DFT results

formula & space group & system & functional & result \\
\hline
AuAgSn & P4/nmm & - & PBEsol & ΔH_f -0.13 eV/atom \\
WMo & Cmmm & - & PET-OMAD-S (machine-learned potential) & B_0 278 GPa \\
Ga4PAsSb2 & R3m & at 3 GPa & r2SCAN & mean density of states in a window of roughly ±0.2 eV centred on E_F 0.017 states/eV per atom \\
LiAu2SbS4 & I-4 & - & SOGGA11 & V/N 24.2 Å^3/atom \\